| compound | symmetry | case | theory | remark | d_min(Ru–Ru) at peak stress (neighbor pairs of the unstrained lattice) [Å] | longest Ru–Ru bond length at peak stress (bonds as defined in the unstrained crystal) [Å] |
|---|---|---|---|---|---|---|
| ruthenium | No. 194 | under negative hydrostatic pressure | r²SCAN | past the first instability in r2SCAN | 2.97 | 3.13 |